Computed values

When the Fe-Pd compound Fe4Pd5 (No. 139) is calculated with DFT (r2SCAN), the density ρ is 10 g/cm3.

We ran DFT (r2SCAN) on Ba2Ca3Zn2 (Cmmm) and found that its density ρ is 3.35 g/cm3.

When Cu3PO4 (No. 215) is calculated with DFT (r2SCAN), the density ρ is 5.31 g/cm3.

We ran DFT (r2SCAN) on scandium tin arsenide (Sc6Sn2As) (No. 189) and found that its density ρ is 4.80 g/cm3.

We ran DFT (r2SCAN) on strontium rhodium antimonide (SrRh2Sb2) (No. 129) and found that its density ρ is 8.06 g/cm3.

When francium lithium ytterbium bromide (Fr2LiYbBr6) (No. 225) is calculated with r2SCAN+rVV10, the density ρ is 5.57 g/cm3 and the SOC-corrected formation energy is -1.976 eV/atom.

We ran r2SCAN+U on BaLa3Cr3TiO12 (No. 47) and found that its density ρ is 6.61 g/cm3.

We ran DFT (r2SCAN) on SrSnGeO5 (No. 15) (remark: elastically unstable) and found that its density ρ is 5.50 g/cm3.

We ran DFT (r2SCAN) on the Rh-Pt-Zn-Al compound RhPtZnAl (No. 99) (remark: elastically unstable) and found that its density ρ is 11.8 g/cm3.

When ordered In0.5Al0.5PS4 (No. 16) is calculated with r2SCAN+rVV10 (remark: elastically unstable), the density ρ is 2.35 g/cm3.

We ran r2SCAN+U on lead nickel tungsten oxide (Pb2NiWO6) (No. 225) and found that its density ρ is 9.94 g/cm3.

When ordered Ba0.1Sr0.4Ca0.5 (No. 123) is calculated with DFT (r2SCAN), the density ρ is 2.26 g/cm3.

We ran DFT (r2SCAN) on lanthanum nickel platinum antimonide (La2Ni4PtSb3) (No. 115) and found that its density ρ is 9.17 g/cm3.

When silver copper zirconium sulfide (AgCuZrS3) (No. 63) is calculated with DFT (r2SCAN) (remark: elastically unstable), the density ρ is 5.33 g/cm3.

When NiTeF2 (No. 166) is calculated with r2SCAN+U+rVV10 (remark: elastically unstable), the density ρ is 5.00 g/cm3.

When the Y-Pt-In-Sn compound Y2Pt4InSn3 (No. 115) is calculated with DFT (r2SCAN), the density ρ is 10.9 g/cm3.